DFT results

CsTlMgBr₆ in P312, no. 149 by r²SCAN+rVV10 => EFG Vzz (Mg) -0.068 ×10²¹ V/m², η of the EFG at Mg 0.00, magnitude of e²qQ/h at the Mg site 0.325 MHz, highest Mg NQR frequency 0.097 MHz, EFG Vzz (Br) 24.2 ×10²¹ V/m², η of the EFG at Br 0.74
RbAg₂TaS₄ in Ama2, no. 40 by r²SCAN+rVV10 => EFG Vzz (Rb) -2.49 ×10²¹ V/m², η of the EFG at Rb 0.45, magnitude of e²qQ/h at the Rb site 8.03 MHz, highest Rb NQR frequency 4.15 MHz, EFG Vzz (Ta) -4.13 ×10²¹ V/m², η of the EFG at Ta 0.29
Ta3Ru2Rh in P4/mmm by DFT (r2SCAN) => EFG Vzz (Ru) 0.88 ×10²¹ V/m², η of the EFG at Ru 0.00, magnitude of e²qQ/h at the Ru site 9.80 MHz, highest Ru NQR frequency 2.94 MHz, EFG Vzz (Rh) -1.34 ×10²¹ V/m², η of the EFG at Rh 0.00
Li2Tl2NpTe4 in C2/m by r²SCAN+rVV10 => EFG Vzz (Li) -0.014 ×10²¹ V/m², η of the EFG at Li 0.55, magnitude of e²qQ/h at the Li site 0.013 MHz, highest Li NQR frequency 0.007 MHz, EFG Vzz (Tl) -3.88 ×10²¹ V/m², η of the EFG at Tl 0.29
CsAcCdTe₃ in Cmcm, no. 63 by r²SCAN+rVV10 => EFG Vzz (Ac) 8.22 ×10²¹ V/m², η of the EFG at Ac 0.26
CsAlP₂TeS₆ in C2, no. 5 by r²SCAN+rVV10 => EFG Vzz (Cs) -5.87 ×10²¹ V/m², η of the EFG at Cs 0.62, magnitude of e²qQ/h at the Cs site 0.487 MHz, highest Cs NQR frequency 0.100 MHz, EFG Vzz (Al) -0.62 ×10²¹ V/m², η of the EFG at Al 0.48
TlAgHg₂Cl₆ in C2/c, no. 15 by r²SCAN+rVV10 => EFG Vzz (Tl) 3.32 ×10²¹ V/m², η of the EFG at Tl 0.42, EFG Vzz (Ag) 8.13 ×10²¹ V/m², η of the EFG at Ag 0.46
La₈RhPt₅ in I4̄, no. 82 by DFT (r2SCAN) => EFG Vzz (Rh) -16.0 ×10²¹ V/m², η of the EFG at Rh 0.00
Ti₂RhCu in P4/mmm, no. 123 by DFT (r2SCAN) => EFG Vzz (Ti) 0.42 ×10²¹ V/m², η of the EFG at Ti 0.00, magnitude of e²qQ/h at the Ti site 2.53 MHz, highest Ti NQR frequency 0.542 MHz, EFG Vzz (Rh) 1.21 ×10²¹ V/m², η of the EFG at Rh 0.00
Ni₃CuGa₂ in P4/mmm, no. 123 by DFT (r2SCAN) => EFG Vzz (Cu) 1.48 ×10²¹ V/m², η of the EFG at Cu 0.00, magnitude of e²qQ/h at the Cu site 7.88 MHz, highest Cu NQR frequency 3.94 MHz, EFG Vzz (Ga) -0.27 ×10²¹ V/m², η of the EFG at Ga 0.00
La₄FeAg in C2/c, no. 15 by DFT (r2SCAN) => EFG Vzz (Fe) 1.63 ×10²¹ V/m², η of the EFG at Fe 0.62, EFG Vzz (Ag) -4.57 ×10²¹ V/m², η of the EFG at Ag 0.28
SrZrPd₂ in P4/mmm, no. 123 by DFT (r2SCAN) => EFG Vzz (Sr) -9.36 ×10²¹ V/m², η of the EFG at Sr 0.00, magnitude of e²qQ/h at the Sr site 69.0 MHz, highest Sr NQR frequency 11.5 MHz, EFG Vzz (Zr) 6.13 ×10²¹ V/m², η of the EFG at Zr 0.00